First-principles data

Q: What does isotropic Eliashberg theory in PBEsol give for Li2AgAl in F-43m, no. 216?
A: The Tc (isotropic Migdal–Eliashberg) is 0.0 K.

Q: What does isotropic Eliashberg theory in PBEsol give for CaCu2 in Imma, no. 74?
A: The Tc (isotropic Migdal–Eliashberg) is 0.0 K.

Q: What does isotropic Eliashberg theory in PBEsol give for KNa in P63/mmc, no. 194?
A: The Tc (isotropic Migdal–Eliashberg) is 0.0 K.

Task: estimate the isotropic Eliashberg theory in PBEsol result for Ti2Hg2C in P-3m1, no. 164.
Answer: Tc (isotropic Migdal–Eliashberg) 0.0 K

Q: What does isotropic Eliashberg theory in PBEsol give for SrRu2Sb2 in I4/mmm, no. 139?
A: The Tc (isotropic Migdal–Eliashberg) is 0.0 K.

Task: estimate the isotropic Eliashberg theory in PBEsol result for ZrCuGeAs in P4/nmm, no. 129.
Answer: Tc (isotropic Migdal–Eliashberg) 0.0 K

Task: estimate the isotropic Eliashberg theory in PBEsol result for Ti2Nb2CuGe in F222, no. 22.
Answer: Tc (isotropic Migdal–Eliashberg) 2.3 K

Task: estimate the isotropic Eliashberg theory in PBEsol result for HfBi2 in I4/mcm, no. 140.
Answer: Tc (isotropic Migdal–Eliashberg) 0.0 K

Task: estimate the isotropic Eliashberg theory in PBEsol result for PtHg4 in Im-3m.
Answer: Tc (isotropic Migdal–Eliashberg) 0.0 K

Task: estimate the isotropic Eliashberg theory in PBEsol result for BaSr2 in Immm, no. 71.
Answer: Tc (isotropic Migdal–Eliashberg) 0.0 K

Task: estimate the isotropic Eliashberg theory in PBEsol result for LiSc2Os in Fm-3m, no. 225.
Answer: Tc (isotropic Migdal–Eliashberg) 0.1 K

Task: estimate the isotropic Eliashberg theory in PBEsol result for Ca2N in R-3m.
Answer: Tc (isotropic Migdal–Eliashberg) 0.0 K